DFT results

When rhombohedral V3Mn4Ga (No. 166) is calculated with r2SCAN, the modulus of rigidity is 73 GPa and the modulus of elasticity in tension is 171 GPa.
When tetragonal vanadium disulfide (No. 119) (double counting: fixed, bands: r2scan, kelvin: 600) is calculated with r2SCAN+DMFT at 600 K with a fixed double counting, paramagnetic, the band gap of the paramagnetic state from DMFT is 0.0 eV, the largest screened local moment along one axis from paramagnetic DMFT is 0.47 Bohr magnetons and the largest instantaneous local magnetic moment along one axis from DMFT is 1.81 Bohr magnetons.